DFT results

interstitial H near the interface of amorphous Al2O3 on monolayer WSe2 (0.4 Å into the monolayer WSe2 from interface 2, bonded to 1 O at charge +1, bonded to 1 Al at charge -1) was studied in r²SCAN+rVV10 (remark: one site in one model; one charge is only metastable; includes a wider rearrangement of the stack; not converged with the cell's size; its depth differs with its charge; the same calculation in HSE06 missed its lab check), where its (+1/0) charge transition level above the VBM of monolayer WSe2 equals 2.20 eV.